DFT results

Within HSE06+D3(BJ), a neutral selenium vacancy defect (VSe) (site 7 of 7) in In8SSe7 (#156) (48-atom host supercell, chemical potentials taken from the elemental phases) (remark: doubtful: it includes the strain energy of another functional's geometry) is found to have a formation energy of 2.88 eV.